First-principles data

LuAlO3 perovskite / Boltzmann equation in r2SCAN / share of the lattice thermal conductivity that is tunnelling between modes in r2SCAN at 300 K 4.63 % / ratio of the best direction's lattice thermal conductivity to the worst's at 300 K by the Boltzmann equation in r2SCAN 1.11 / lattice thermal conductivity in its worst direction at 300 K by the Boltzmann equation in r2SCAN 10.37 W/(m K) / mean width of the phonons, as a share of their frequency, in r2SCAN at 300 K 1.4 % / mean lattice thermal conductivity at 300 K by the Boltzmann equation in r2SCAN 11.11 W/(m K); vs observed: thermal conductivity 11 W/(m K) (perovskite, single crystal, undoped, approximate literature average)
SrCa3O4 in Pm-3m / Boltzmann equation in r2SCAN / share of the lattice thermal conductivity that is tunnelling between modes in r2SCAN at 300 K 3.29 % / ratio of the best direction's lattice thermal conductivity to the worst's at 300 K by the Boltzmann equation in r2SCAN 1.00 / lattice thermal conductivity in its worst direction at 300 K by the Boltzmann equation in r2SCAN 10.97 W/(m K) / mean width of the phonons, as a share of their frequency, in r2SCAN at 300 K 2.9 % / mean lattice thermal conductivity at 300 K by the Boltzmann equation in r2SCAN 10.97 W/(m K)
kesterite Ag2FeSnS4 / Boltzmann equation in r2SCAN / share of the lattice thermal conductivity that is tunnelling between modes in r2SCAN at 300 K 10.04 % / mean width of the phonons, as a share of their frequency, in r2SCAN at 300 K 3.7 %
ordered Mg0.2Hg0.8Te in I-4m2 / Boltzmann equation in r2SCAN / share of the lattice thermal conductivity that is tunnelling between modes in r2SCAN at 300 K 11.48 % / mean width of the phonons, as a share of their frequency, in r2SCAN at 300 K 7.1 %
BaTe2O6 in Cmcm / Boltzmann equation in r2SCAN / share of the lattice thermal conductivity that is tunnelling between modes in r2SCAN at 300 K 19 % / ratio of the best direction's lattice thermal conductivity to the worst's at 300 K by the Boltzmann equation in r2SCAN 3.63 / lattice thermal conductivity in its worst direction at 300 K by the Boltzmann equation in r2SCAN 0.71 W/(m K) / mean width of the phonons, as a share of their frequency, in r2SCAN at 300 K 3.6 % / mean lattice thermal conductivity at 300 K by the Boltzmann equation in r2SCAN 1.81 W/(m K)
Cd6PdO8 in Fm-3m / Boltzmann equation in r2SCAN / share of the lattice thermal conductivity that is tunnelling between modes in r2SCAN at 300 K 6.85 % / ratio of the best direction's lattice thermal conductivity to the worst's at 300 K by the Boltzmann equation in r2SCAN 1.00 / lattice thermal conductivity in its worst direction at 300 K by the Boltzmann equation in r2SCAN 5.64 W/(m K) / mean width of the phonons, as a share of their frequency, in r2SCAN at 300 K 4.1 % / mean lattice thermal conductivity at 300 K by the Boltzmann equation in r2SCAN 5.64 W/(m K)
ordered ZnSn0.5Si0.5N2 in Pmn2_1 / Boltzmann equation in r2SCAN / share of the lattice thermal conductivity that is tunnelling between modes in r2SCAN at 300 K 0.40 % / ratio of the best direction's lattice thermal conductivity to the worst's at 300 K by the Boltzmann equation in r2SCAN 1.28 / lattice thermal conductivity in its worst direction at 300 K by the Boltzmann equation in r2SCAN 32.26 W/(m K) / mean width of the phonons, as a share of their frequency, in r2SCAN at 300 K 0.7 % / mean lattice thermal conductivity at 300 K by the Boltzmann equation in r2SCAN 37.91 W/(m K)
Li2Mg3Si2 in R3m / Boltzmann equation in r2SCAN / share of the lattice thermal conductivity that is tunnelling between modes in r2SCAN at 300 K 13.06 % / ratio of the best direction's lattice thermal conductivity to the worst's at 300 K by the Boltzmann equation in r2SCAN 1.09 / lattice thermal conductivity in its worst direction at 300 K by the Boltzmann equation in r2SCAN 3.26 W/(m K) / mean width of the phonons, as a share of their frequency, in r2SCAN at 300 K 3.1 % / mean lattice thermal conductivity at 300 K by the Boltzmann equation in r2SCAN 3.36 W/(m K)
ordered AgIn0.5Ga0.5Se2 in I-42m / Boltzmann equation in r2SCAN / share of the lattice thermal conductivity that is tunnelling between modes in r2SCAN at 300 K 13.75 % / ratio of the best direction's lattice thermal conductivity to the worst's at 300 K by the Boltzmann equation in r2SCAN 1.39 / lattice thermal conductivity in its worst direction at 300 K by the Boltzmann equation in r2SCAN 0.79 W/(m K) / mean width of the phonons, as a share of their frequency, in r2SCAN at 300 K 6.8 % / mean lattice thermal conductivity at 300 K by the Boltzmann equation in r2SCAN 0.99 W/(m K)
ordered Hg0.75Cd0.25Te in P-43m / Boltzmann equation in r2SCAN / share of the lattice thermal conductivity that is tunnelling between modes in r2SCAN at 300 K 10.84 % / mean width of the phonons, as a share of their frequency, in r2SCAN at 300 K 6.4 %
YAl3N4 in Cm / Boltzmann equation in r2SCAN / share of the lattice thermal conductivity that is tunnelling between modes in r2SCAN at 300 K 0.44 % / ratio of the best direction's lattice thermal conductivity to the worst's at 300 K by the Boltzmann equation in r2SCAN 2.26 / lattice thermal conductivity in its worst direction at 300 K by the Boltzmann equation in r2SCAN 19.60 W/(m K) / mean width of the phonons, as a share of their frequency, in r2SCAN at 300 K 0.6 % / mean lattice thermal conductivity at 300 K by the Boltzmann equation in r2SCAN 29.34 W/(m K)
Sr6SnO8 in Fm-3m / Boltzmann equation in r2SCAN / share of the lattice thermal conductivity that is tunnelling between modes in r2SCAN at 300 K 6.29 % / ratio of the best direction's lattice thermal conductivity to the worst's at 300 K by the Boltzmann equation in r2SCAN 1.00 / lattice thermal conductivity in its worst direction at 300 K by the Boltzmann equation in r2SCAN 5.39 W/(m K) / mean width of the phonons, as a share of their frequency, in r2SCAN at 300 K 2.6 % / mean lattice thermal conductivity at 300 K by the Boltzmann equation in r2SCAN 5.39 W/(m K)
K2CdO2 in Pbcn / Boltzmann equation in r2SCAN / share of the lattice thermal conductivity that is tunnelling between modes in r2SCAN at 300 K 16.37 % / ratio of the best direction's lattice thermal conductivity to the worst's at 300 K by the Boltzmann equation in r2SCAN 1.76 / lattice thermal conductivity in its worst direction at 300 K by the Boltzmann equation in r2SCAN 1.37 W/(m K) / mean width of the phonons, as a share of their frequency, in r2SCAN at 300 K 5.6 % / mean lattice thermal conductivity at 300 K by the Boltzmann equation in r2SCAN 1.85 W/(m K)
hexagonal YGaO3 in P6_3cm / Boltzmann equation in r2SCAN / share of the lattice thermal conductivity that is tunnelling between modes in r2SCAN at 300 K 6.80 % / ratio of the best direction's lattice thermal conductivity to the worst's at 300 K by the Boltzmann equation in r2SCAN 1.54 / lattice thermal conductivity in its worst direction at 300 K by the Boltzmann equation in r2SCAN 9.55 W/(m K) / mean width of the phonons, as a share of their frequency, in r2SCAN at 300 K 2.8 % / mean lattice thermal conductivity at 300 K by the Boltzmann equation in r2SCAN 11.27 W/(m K)
ZnAl10O16 in R3m / Boltzmann equation in r2SCAN / share of the lattice thermal conductivity that is tunnelling between modes in r2SCAN at 300 K 6.38 % / ratio of the best direction's lattice thermal conductivity to the worst's at 300 K by the Boltzmann equation in r2SCAN 1.00 / lattice thermal conductivity in its worst direction at 300 K by the Boltzmann equation in r2SCAN 21.97 W/(m K) / mean width of the phonons, as a share of their frequency, in r2SCAN at 300 K 0.8 % / mean lattice thermal conductivity at 300 K by the Boltzmann equation in r2SCAN 22.00 W/(m K)